Computed values

Task: estimate the PET-OMat-S+D3(BJ) (machine-learned potential) result for the lead tin bromide PbSnBr₆ in R3, No. 146.
Answer: lowest optical phonon frequency at Γ (imaginary shown as negative) 30.77 cm-1

Task: estimate the PET-OMat-S (machine-learned potential) result for ordered Ge₀.₂Si₀.₈C in I-4, No. 82.
Answer: lowest optical phonon frequency at Γ (imaginary shown as negative) 274.6 cm-1

Task: estimate the PBEsol result for the lithium lead tungsten oxide Li₂PbWO₆ in P4/m, No. 83.
Answer: lowest optical phonon frequency at Γ (imaginary shown as negative) -257.4 cm-1

Q: What does PET-OMAD-S (machine-learned potential) give for the tin tungsten oxide SnWO₅ in Pmc2₁, No. 26?
A: The lowest optical phonon frequency at Γ (imaginary shown as negative) is 54.81 cm-1.

Q: What does PBE+D3(BJ) give for the potassium indium tin oxide KInSn₂O₆ in P4/mmm, No. 123?
A: The lowest optical phonon frequency at Γ (imaginary shown as negative) is -170.4 cm-1.

Task: estimate the PBEsol result for ordered Ga₀.₅Al₀.₅P in P3m1, No. 156.
Answer: lowest optical phonon frequency at Γ (imaginary shown as negative) 86.72 cm-1 and mean high-frequency relative permittivity 9.464

Task: estimate the PET-OMat-S (machine-learned potential) result for B1 Ga1 N1 P1 in P3m1, No. 156.
Answer: lowest optical phonon frequency at Γ (imaginary shown as negative) 153.8 cm-1

Q: What does PET-OMAD-S (machine-learned potential) give for ZnSiN2 in P3m1?
A: The lowest optical phonon frequency at Γ (imaginary shown as negative) is 174.0 cm-1.

Task: estimate the PBE+D3(BJ) result for Ag1 Cl4 Sb1 in P3m1, No. 156.
Answer: lowest optical phonon frequency at Γ (imaginary shown as negative) 18.15 cm-1

Q: What does PBEsol give for C1 N1 Zr2 in P4/mmm, No. 123 (+3% uniaxial strain along [001], other dimensions held)?
A: The lowest optical phonon frequency at Γ (imaginary shown as negative) is 204.5 cm-1.

Q: What does GFN1-xTB (tight binding) give for CGeSi14 in P-42m?
A: The lowest optical phonon frequency at Γ (imaginary shown as negative) is 93.75 cm-1.

Q: What does MACE-MPA-0+D3(BJ) (machine-learned potential) give for 2H-WSe₂ in P6₃/mmc, No. 194 (+1.6% uniaxial strain along [1-100])?
A: The lowest optical phonon frequency at Γ (imaginary shown as negative) is 20.97 cm-1.

Q: What does PET-OMat-S (machine-learned potential) give for AgHf2Sb3 in P-4m2?
A: The lowest optical phonon frequency at Γ (imaginary shown as negative) is 53.86 cm-1.

Task: estimate the PET-OMAD-S (machine-learned potential) result for the tantalum niobium carbide Ta₂NbC₃ in Immm, No. 71.
Answer: lowest optical phonon frequency at Γ (imaginary shown as negative) 91.06 cm-1

Task: estimate the PET-OMat-S (machine-learned potential) result for the cobalt platinum nickel silicide CoPt₄Ni₃Si₈ in Pm, No. 6.
Answer: lowest optical phonon frequency at Γ (imaginary shown as negative) 48.95 cm-1

Task: estimate the SevenNet-0 (machine-learned potential) result for Ru2NF2Cl in Pmmm (remark: doubtful: it relaxed to a cell whose proportions differ from the given one's by over 8%).
Answer: lowest optical phonon frequency at Γ (imaginary shown as negative) -383.3 cm-1

Q: What does PET-OMAD-S (machine-learned potential) give for HfZrSe4 in P-4m2?
A: The lowest optical phonon frequency at Γ (imaginary shown as negative) is -49.28 cm-1.

Q: What does r2SCAN give for Cs2PdAs2 in Cmcm?
A: The lowest optical phonon frequency at Γ (imaginary shown as negative) is 36.28 cm-1.

Task: estimate the PBE result for GaBP2 in P-4m2.
Answer: lowest optical phonon frequency at Γ (imaginary shown as negative) 167.9 cm-1

Q: What does PET-OMAD-S+D3(BJ) (machine-learned potential) give for alpha-PbO₂ in Pbcn, No. 60 (+1% biaxial strain in the (100) plane)?
A: The lowest optical phonon frequency at Γ (imaginary shown as negative) is 70.77 cm-1.

Task: estimate the LDA result for the rubidium titanium selenide Rb₄TiSe₄ in P-43m, No. 215.
Answer: lowest optical phonon frequency at Γ (imaginary shown as negative) 27.71 cm-1

Q: What does PET-OMat-S+D3(BJ) (machine-learned potential) give for the aluminum gallium nitride AlGa₂N₃ in P-3m1, No. 164?
A: The lowest optical phonon frequency at Γ (imaginary shown as negative) is 139.0 cm-1.

Task: estimate the SevenNet-0 (machine-learned potential) result for intermetallic YPtBi in P4₂/mmc, No. 131.
Answer: lowest optical phonon frequency at Γ (imaginary shown as negative) 59.09 cm-1

Q: What does PBEsol+D3 give for Al3 As1 P1 Sb1 in P3m1, No. 156?
A: The lowest optical phonon frequency at Γ (imaginary shown as negative) is 51.62 cm-1.

Q: What does MACE-MPA-0 (machine-learned potential) give for Hg1 Pb1 Se1 Te1 in P3m1, No. 156?
A: The lowest optical phonon frequency at Γ (imaginary shown as negative) is 18.03 cm-1.

Q: What does PBE+D3(BJ) give for 2H-SnS₂ (+0.5% uniaxial strain along [1-100])?
A: The lowest optical phonon frequency at Γ (imaginary shown as negative) is 197.3 cm-1.

Task: estimate the PBEsol result for TaNb3N4 in Pmm2 (+3% biaxial strain in the (001) plane).
Answer: lowest optical phonon frequency at Γ (imaginary shown as negative) 162.5 cm-1

Task: estimate the PBE result for the ruthenium silicide RuSi₂ in Fm-3m, No. 225 (on the lattice of CoSi2).
Answer: lowest optical phonon frequency at Γ (imaginary shown as negative) 373.6 cm-1

Q: What does PBE give for C2 Si1 Zr1 in P3m1, No. 156?
A: The lowest optical phonon frequency at Γ (imaginary shown as negative) is 31.26 cm-1.

Task: estimate the PBEsol result for ordered SnZr₀.₅Hf₀.₅O₃ in R3m, No. 160.
Answer: lowest optical phonon frequency at Γ (imaginary shown as negative) 61.60 cm-1

Task: estimate the PET-OMAD-S (machine-learned potential) result for the strontium titanium niobium selenide Sr₂TiNbSe₆ in P-3m1, No. 164.
Answer: lowest optical phonon frequency at Γ (imaginary shown as negative) -64.13 cm-1

Q: What does PBEsol+D3(BJ) give for B1 P1 S4 in I222, No. 23 (remark: doubtful: it relaxed to a cell whose proportions differ from the given one's by over 8%)?
A: The lowest optical phonon frequency at Γ (imaginary shown as negative) is 98.82 cm-1.